Computed values

| Crystal | Symmetry | Theory | Remark | Formation enthalpy [eV/atom] |
|---|---|---|---|---|
| Ti3RhZn2 | P4mm | BLYP | doubtful: it includes the strain energy of another functional's geometry | -0.38 |
| monoclinic ordered Ta₀.₅Nb₀.₅Ge₂ | C2/m | r2SCAN+SOC | doubtful: it includes the strain energy of another functional's geometry | -0.19 |
| orthorhombic InAu₃Sn | Pmmn | PBEsol | - | -0.16 |
| BaCaO20 | I4/mmm | GAM | doubtful: it includes the strain energy of another functional's geometry | -0.18 |
| orthorhombic La₄PtNiPd₂ | Pmm2 | optB88-vdW | doubtful: it includes the strain energy of another functional's geometry | -0.85 |
| Nb5S2 | I4/mmm | MACE-MPA-0 (machine-learned potential) | - | -0.59 |
| monoclinic BaN₃Cl | P2₁/m | PBEsol+D3 | doubtful: it includes the strain energy of another functional's geometry | -1.18 |
| rhombohedral Sr₄HgPb₂ | R-3m | PBEsol | - | -0.59 |